Calculated properties

Boltzmann equation in r²SCAN, with Bi's mass set to 121.8 run on AcBi (Fm-3m), temperature: 300, mass of: Bi, mass: 121.8 finished: ratio of the best direction's lattice thermal conductivity to the worst's at 300 K by the Boltzmann equation in r2SCAN, with one element's mass changed = 1.00, mean width of the phonons, as a share of their frequency, at 300 K by the Boltzmann equation in r2SCAN, with one element's mass changed = 0.60 %, share of the lattice thermal conductivity that is tunnelling between modes at 300 K by the Boltzmann equation in r2SCAN, with one element's mass changed = 0.00 %, share of the heat-carrying phonons' scattering that is by four-phonon collisions at 300 K by the Boltzmann equation in r2SCAN, with one element's mass changed = 14.0 %, free path beyond which half of the heat is carried at 300 K by the Boltzmann equation in r2SCAN, with one element's mass changed = 52.5 nm